DFT results

RhCoNi2Ag2 in P1 | DFT (PBEsol) (remark: doubtful: the reference from which the result counts may be unsound) | enthalpy of mixing ΔH$_{mix}$ from the Cm end members RhCo$_3$Ag$_2$ and RhNi$_3$Ag$_2$: 9.294 meV/atom